Q: What does HSE06 (relaxed in HSE06) give for oxygen interstitial (O_i) in low-density amorphous InGaZnO₄, density 5.53 g/cc (at a site where it rests at charge 0 as a peroxide ion, with O bonded to Ga at 1.99 Å, Zn at 2.10 Å, Zn at 2.43 Å, and O bonded to Zn at 1.98 Å, Zn at 2.01 Å, Fermi level at the conduction band minimum, against ½O2) (remark: a learned potential made the glass; not checked against measurements, and a related check on crystals missed; one site in one model)?
A: The formation energy at charge 0 is 0.30 eV and the formation energy at charge -2 is -1.76 eV.